First-principles data

[ωB97M-V/C-PCM//B3LYP-D4] the aqueous cleavage of the Si-O bond of Si(OSiH3)F2-OSiH3 (a cluster model of SiO2) by F⁻, 4 further explicit waters, etchant at 1 mol/L, associative path (remark: this method missed its lab check): ΔG(INT3, adduct) vs. separated reactants at 25 °C = 20.0 kJ/mol, free energy of the product complex with respect to the isolated reactants at 25 °C = -3.6 kJ/mol
[PBE0-D3(BJ)/SMD//B3LYP-D4] aqueous-phase reaction of HF with the cyclic silicon nitride cluster SiF₂NH(SiH₂NH)₃ that breaks the Si–N bond of SiF₂-NH, 3 additional explicit water molecules, 1 M etchant, associative mechanism (remark: this method missed its lab check): ΔG(INT3, adduct) vs. separated reactants at 25 °C = 15.0 kJ/mol, free energy ΔG of the fourth reaction intermediate referenced to infinitely separated reactants (adduct, 25 °C) = 18.1 kJ/mol, Gibbs free energy of the fourth transition state (3 H transfers) relative to the separated reactants at 25 °C = 27.8 kJ/mol, Gibbs free energy at 25 °C of adduct intermediate Int5 referenced to the infinitely separated reactants = -40.5 kJ/mol, Gibbs energy change from the separated reactants to the fifth transition state (Si–N bond rupture) at 25 °C = -7.8 kJ/mol, free energy of the product complex with respect to the isolated reactants at 25 °C = -42.2 kJ/mol
[ωB97M-V/SMD//B3LYP-D4] In(OH)₂(H₂O)-OSi(OH)₃ + HF₂⁻ reaction in water (In–O bond breaking, In silicate cluster model), microsolvated by 3 extra waters, 1 mol/L etchant, metal binds the entering ligand first (remark: this method missed its lab check; includes the metal's uptake of water; the metal may hold too few waters; forms with a further bridge, which can be much lower, were left out): free-energy change from the separated reactants to the third intermediate at 25 °C (scissile bond intact, incoming non-water group coordinated to the metal) = -52.6 kJ/mol, Gibbs free energy of the fourth transition state (In-O bond cleavage) relative to the separated reactants at 25 °C = -33.2 kJ/mol, free energy of the product complex with respect to the isolated reactants at 25 °C = -57.4 kJ/mol